Simulation summary

amorphous InGaZnO<sub>4</sub>, O atom (bonded to 3 In; 3.47 Å from the defect) at interstitial H (charge -1; as H on metal; nearest metals In at 1.9 Å, Ga at 2.0 Å, Zn at 2.6 Å, Ga at 3.1 Å and Zn at 3.4 Å) | HSE06 on r2SCAN geometries (remark: such values missed their lab check; a learned potential made the glass; usually not the lowest form at this charge) | oxygen-17 quadrupolar coupling C_Q: 5.56 MHz